DFT results

AlN in P63mc, ordered alloy with B substituting for 1 of 6 Al atoms, hexagonal wurtzite, P31m-symmetric Al5BN6 cell with no net charge, shear deformation in the (10-10)[-12-10] system, otherwise stress-free by RPBE (remark: not checked against measurements; earlier instabilities weren't tested) => change in the ideal shear strength from the pure host's 4.9 %